DFT results

crystal & case & functional & e²qQ/h for ⁶⁹Ga [MHz] & spin-up minus spin-down electron count in the atom's Voronoi cell [electrons] \\
\hline
monoclinic Ga$_{2}$O$_{3}$ & Zn–Al complex ($\mathrm{Zn_{Ga}}$–$\mathrm{Al_{Ga}}$), charge 0, spin 1/2, on the Ga site with 4 O at a mean 1.84 Å and the Ga site with 6 O at a mean 2.00 Å, about C1 symmetry, nucleus: Ga with 6 O at 1.93 to 2.09 Å, 3.43 Å from the atom with the most spin & DD-PBE0 on HSE06 geometries & -14.3 & -0.002 \\